Computed values

* TiS [P63/mmc], at 3 GPa: PBEsol (remark: doubtful: the average over energy may be far from the value at the Fermi level itself, and can even change the other way) N(E) within ~0.2 eV of E_F 0.547 states/eV per atom
* Sn7Ge5 [Cm]: PET-OMAD-S (machine-learned potential) bulk modulus B_0 59 GPa
* MgBe2Zn3Te6 [P3m1]: SevenNet-l3i5 (machine-learned potential) C44 15.99 GPa, ν (Hill average) 0.306, longitudinal sound velocity v_l (polycrystalline) 3.728 km/s, polycrystalline shear wave velocity 1.969 km/s, elastic-constant Debye temperature T_D 215.1 K
* Mn2NiIn3 [P4/mmm]: PBEsol+DMFT highest long-lived on-site d-electron moment in the paramagnetic (PM) phase 3.491 μ_B, largest unscreened (instantaneous) d-shell local moment 3.637 μ_B